Calculated properties

When FeCoNiPt (Pmmm) is calculated with r2SCAN meta-GGA (remark: metallic, and in good metals electrons carry most of the heat), the B/G is 2.16, the vl is 5.25 km s⁻¹, the transverse sound velocity is 2.81 km s⁻¹, the average elastic wave velocity vm is 3.14 km s⁻¹, the Debye temperature θD is 405 K and the minimum lattice thermal conductivity κ_min is 1.1 W/(m K).

When Ti2Se2S (R-3m) is calculated with r2SCAN+rVV10, the real permittivity ε′ at 633 nm is 4.9 and the imaginary part of the relative permittivity at 633 nm is 11.

We ran r2SCAN+U on NaUF5·H2O (P21/c, No. 14) and found that its V/N is 11.6 Å³ per atom.

When MoPt3Si4 (Pnma) is calculated with r2SCAN meta-GGA, the unscreened Drude plasma frequency ħω_p is 3.19 eV, the lowest of the three principal unscreened plasma energies is 2.22 eV, the ħω of the lowest plasmon is 21.19 eV, the solar absorptance αs (opaque) is 54 %, the daylight transmittance of a 10 nm film is 28 % and the hyperbolic window width is 0.00 eV.

We ran r2SCAN meta-GGA on LiSmSn2 (Cmcm, No. 63) and found that its L* is 77, its a* value is 2, its b* coordinate in CIELAB colour space is 2 and its C* (CIELAB color) is 3.

We ran HSE06 hybrid DFT on ordered Cs1.5K0.5AgAs (Pm, No. 6) and found that its calculated Eg is 1.60 eV.

When Mg(IO3)2 (P21) is calculated with r2SCAN meta-GGA, the E(VB) − E(VB−1) is 0.00 eV.

When antimony sulfate (P21/c, No. 14) is calculated with r2SCAN meta-GGA, the conduction-band effective mass is 2.10 m0.